Simulation summary

(101) surface of α-cristobalite SiO<sub>2</sub> with 4.9 Q³ silanols/nm², band of the C-C stretch of CH bonded to two C and Ru (mixed with the skeletal bend at CH bonded to two C and Ru; bend of CH bonded to two C and Ru; the lower in wavenumber of 2 such; one mode per cell) at the reacting site after the step Ru(chd)(CO)3 → Ru(chd)(CO)2* + CO (chd = 1,3-cyclohexadiene), cell area 1.6 nm² / rev-vdW-DF2 (remark: such values missed their lab check in r2SCAN+rVV10; the product may have lower forms) / harmonic frequency: 987 cm-1
p(2×2)-O on Ru(0001) at a quarter monolayer in hcp hollows, band of the in-plane vibration of H bonded to three Ru (the lower in wavenumber of 2 such; one mode per cell) at the reacting site after the step MeOH → OMe* + H* (MeOH dissociates at a bond to H), cell area 1.0 nm² / PBEsol (remark: such values missed their lab check in r2SCAN+rVV10; the product may have lower forms) / harmonic frequency: 756 cm-1
β-Si<sub>3</sub>N<sub>4</sub>(0001) with NH<sub>2</sub> and NH coverages of 6.0 and 6.0 nm⁻², band of the twist of NH2 bonded to Hf and Si (mixed with the wag of NH2 bonded to Hf and Si; one mode per cell) at the reacting site after the step N-H* + HfI4 → N-HfI3* + HI, cell area 1.5 nm² / r2SCAN+rVV10 (remark: such values missed their lab check in r2SCAN+rVV10; the product may have lower forms) / harmonic frequency: 971 cm-1
clean Ir(111) surface, band of the symmetric Pt-C stretch of CH3 bonded to Pt (one mode per cell) at the reacting site after the step Pt(MeCp)Me3 → C9H15Pt* + H* (Pt(MeCp)Me3 dissociates at a C-H bond of the ring's methyl), cell area 1.0 nm² / rev-vdW-DF2 (remark: such values missed their lab check in r2SCAN+rVV10; the product may have lower forms) / harmonic frequency: 546 cm-1
HfZrO4 [Pc], N on O's site next to Y on Zr's site, polar orthorhombic phase, Hf and Zr in alternate (001) planes, charge +3, at a 3-fold site of O, C1 symmetry, local vibrational mode: the highest of 2, mainly a stretch of O-N / RPBE at r2SCAN's lattice (remark: its lab check passed, but had no case like this) / harmonic vibrational frequency: 1091 cm-1
bare monoclinic HfO2(-111), band of the antisymmetric deformation of CH3 bonded to N (8 modes per cell) at the reacting site after the step SiMe2(NMe2)2 → SiMe2(NMe2)* + NMe2*, 1.3 nm² cell / r2SCAN+rVV10 (remark: such values missed their lab check in r2SCAN+rVV10; the product may have lower forms) / intensity-weighted harmonic frequency ΣI_iω_i/ΣI_i: 1483 cm-1 / harmonic wavenumber with deuterium substituted for hydrogen: 1066 cm-1
hydroxylated m-ZrO<sub>2</sub>(001) with 7.5 bridging OH/nm², band of the bend of OH bonded to two Zr (the highest in wavenumber of 3 such; 3 modes per cell) at the reacting site before the step O-H* + MoO2Cl2 → O-MoO2Cl* + HCl, cell area 1.1 nm² / rev-vdW-DF2 (remark: such values missed their lab check in r2SCAN+rVV10) / intensity-weighted harmonic frequency ΣI_iω_i/ΣI_i: 1014 cm-1
clean Mo(110) surface, band of the twist of CH2 bonded to two Mo and N (one mode per cell) at the reacting site after the step NMe2* → MeN=CH2* + H* (earlier: NMe2 is adsorbed alone), cell area 1.1 nm² / PBEsol (remark: such values missed their lab check in r2SCAN+rVV10; the product may have lower forms) / harmonic frequency: 983 cm-1